Simulation summary

| compound | space group | case | method | remark | calculated minimum direct band gap [eV] |
|---|---|---|---|---|---|
| In$_2$Ga$_3$P$_3$As$_2$ | Cm | - | rSCAN | - | 0.900 |
| SnGeSi2O8 | Pm | +1.5% biaxial strain in the (001) plane, other dimensions held | PBEsol | - | 1.934 |
| BiInSTe2 | - | sheet | HSE06@PBE | - | 1.472 |
| BaWO$_4$ (barium tungsten oxide) | Cmcm | - | GLLB-SC | - | 3.916 |
| CaSrHfSnO$_6$ | Pmmm | - | HSE06@PBE | - | 5.427 |
| O$_3$I | - | free-standing 2D crystal | HSE06@PBE | - | 3.424 |
| CaCo$_2$O$_4$ (calcium cobalt oxide) | Pnma | - | LDA | - | 0.381 |
| BaPbHf$_2$O$_6$ (barium lead hafnium oxide) | P4/mmm | -0.8% biaxial strain in the (001) plane | HSE06@PBE | doubtful: the step to a band edge, which was taken from another method's bands, may not hold here | 5.030 |
| Cu$_2$InAlO$_4$ (copper indium aluminum oxide) | P$\bar{3}$m1 | -1% uniaxial strain along [0001] | HSE06 | - | 3.255 |
| BaAl$_2$ZrO$_6$ (barium aluminum zirconium oxide) | R32 | - | HSE06@PBE | - | 5.052 |
| n = 2 Ruddlesden–Popper Sr$_3$Ti$_2$O$_7$ | - | -2.4% uniaxial strain along [110], other dimensions held | optB88-vdW | - | 2.200 |
| TiSiO4 | Cmmm | - | GW (G0W0 from PBEsol) | - | 2.893 |